DFT results

Task: estimate the DFT (PBEsol) result for NaZnSb (sodium zinc antimonide) (space group No. 129) (+2% biaxial strain in the (001) plane).
Answer: density of states within about 0.2 eV of the Fermi level 0.135 states/eV per atom, Drude plasma energy (mean over directions) 1.870 eV, Drude plasma energy (in the basal plane) 2.251 eV, Drude plasma energy (along c) 0.598 eV, resistivity times mean free path, ρλ (mean over directions) 75.98 10⁻¹⁶ Ω m² and resistivity times mean free path, ρλ (in the basal plane) 55.34 10⁻¹⁶ Ω m²